Calculated properties

NbCo$_{4}$Cu in F$\bar{4}$3m, neutral antisite cobalt on the niobium sublattice (Co$_{\mathrm{Nb}}$), supercell of 24 atoms by HSE06 hybrid DFT => density of states within about 0.4 eV of the Fermi level 0.446 states/eV per atom, spin polarisation near the Fermi level -24.51 %, net spin moment of the cell 29.8 μB, largest spin moment on one atom 2.307 μB
Ta$_{2}$Ni$_{5}$ in C2/c, neutral interstitial tantalum (Ta$_{\mathrm{i}}$), supercell of 28 atoms by DFT (PBEsol) => density of states within about 0.4 eV of the Fermi level 0.686 states/eV per atom